DFT results

Compound & Symmetry & Method & Remark & Formation energy from the elements [eV atom⁻¹] \\
\hline
PdAuSn$_{4}$ & P4/mmm & GGA-PBEsol & - & -0.29 \\
Mg2CdO3 & P2/m & GGA-PBEsol & - & -2.15 \\
Co$_{2}$Pt$_{4}$AuCu & P4mm & GGA-PBEsol & - & -0.05 \\
HfFePtAl & F-43m & mBEEF & doubtful: it includes the strain energy of another functional's geometry & -0.88 \\